{"compound": "OH⁻-mediated Si–O bond scission in the SiO2 model cluster Si(OH)F2-OSiH3 in water", "system": "6 further explicit waters, etchant at 1 mol/L, associative path", "method": "PBE0-D3(BJ)/SMD//B3LYP-D4", "remark": "this method missed its lab check", "Gibbs energy of the reactant complex relative to the separated reactants (25 °C) [kJ/mol]": -38.1, "Gibbs energy of the first transition state relative to the separated reactants (Si-O forms, 25 °C) [kJ/mol]": 1.4, "Gibbs energy of the first intermediate relative to the separated reactants (adduct, 25 °C) [kJ/mol]": -0.9, "Gibbs energy of the second transition state relative to the separated reactants (3 H transfers, 25 °C) [kJ/mol]": 3.2, "Gibbs energy of the second intermediate relative to the separated reactants (adduct, 25 °C) [kJ/mol]": -50.8, "Gibbs energy of the third transition state relative to the separated reactants (Si-O breaks, 25 °C) [kJ/mol]": 3.8}
{"compound": "H interstitial near the amorphous Al2O3/amorphous Si3N4 interface", "system": "2.3 Å into the amorphous Si3N4 from interface 2, bonded to 1 N at charge +1, bonded to 1 Al + 1 Si at charge -1", "method": "HSE06", "remark": "one site in one model; a metastable level; the H stays a proton, with its electrons on the stack's own atoms; this method missed its lab check", "transition level above valence band of amorphous Si3N4 (+1/0) [eV]": 3.73, "transition level below conduction band of amorphous Si3N4 (+1/0) [eV]": 0.71, "transition level above valence band of amorphous Al2O3 (+1/0) [eV]": 5.87, "transition level below conduction band of amorphous Al2O3 (+1/0) [eV]": -0.43}